With DFT (r2SCAN), we obtain for LiInMo2O8 [C2/c] a m_h* (7° from c) of 2.7 mₑ, a m_h at 7° to the (100) plane normal of 5.1 mₑ and a m_h* (∥ b) of 5.5 mₑ.

Calculations on KOsONCl5 [P2_1/m] with r2SCAN+rVV10 yield a m_h* (∥ b) of 2.4 mₑ and a hole band mass in a direction inclined at 4° to [100] of 9.1 mₑ.

With r2SCAN+U, we obtain for GdV(PO4)2 [C2] an effective mass of holes normal to the (100) plane of 10 mₑ and a m_h* (∥ b) of 22 mₑ.

With r2SCAN+rVV10, we obtain for KPdInCl6 [P312] an effective mass of holes in the a–b plane of 22 mₑ and a hole effective mass along the c axis of 46 mₑ.

With DFT (r2SCAN), we obtain for PuP4O12 [P-1] an effective mass of holes at an angle of 6° to [1−10] of 5.2 mₑ and an effective mass of holes at an angle of 7° to [110] of 10 mₑ.

With r2SCAN+U, we obtain for TlMgCrF6 [Ima2] an a-axis hole effective mass of 9.9 mₑ.

Calculations on Ba4Fe3S6F4 [Pnma] with DFT (r2SCAN) yield an a-axis hole effective mass of 1.4 mₑ.

Calculations on AlVSbO6 [P42nm] with r2SCAN+U yield an effective mass of holes in the a–b plane of 12 mₑ and a hole effective mass along the c axis of 14 mₑ.

Calculations on KTlFeBr5 [C2/c] with r2SCAN+U+rVV10 yield an a-axis hole effective mass of 2.4 mₑ, a m_h* (∥ b) of 7.8 mₑ and an out-of-plane hole effective mass (⊥ ab) of 8.3 mₑ.

With r2SCAN+rVV10, we obtain for RbLaSe4 [P4/nbm] an effective mass of holes in the a–b plane of 0.41 mₑ.

Calculations on CsRb2Cu3As2 [R-3m] with r2SCAN+rVV10 yield an effective mass of holes in the a–b plane of 1.5 mₑ and a hole effective mass along the c axis of 0.82 mₑ.

With DFT (r2SCAN), we obtain for Gd4Zr3O12 [P-1] a hole effective mass at 38° from the b axis of 4.0 mₑ, a hole effective mass at 27° from the normal to the ab plane of 8.3 mₑ and a hole band mass in a direction inclined at 17° to [100] of 16 mₑ.